First-principles data

zinc-blende BSb, carriers: both by full matrix elements in PBEsol, on HSE06's bands => electron mobility calculated with full electron–phonon matrix elements 450 cm²/(V s), hole mobility calculated with full matrix elements 2400 cm²/(V s)
LiNbIrGa in F-43m, carriers: electrons by full matrix elements in PBEsol, on HSE06's bands => electron mobility calculated with full electron–phonon matrix elements 550 cm²/(V s)
AlSb in F-43m, carriers: electrons by full matrix elements in PBEsol, on HSE06's bands => electron mobility calculated with full electron–phonon matrix elements 360 cm²/(V s)
alpha-ZrNI, carriers: electrons by full matrix elements in PBEsol, on HSE06's bands => electron mobility calculated with full electron–phonon matrix elements 77 cm²/(V s)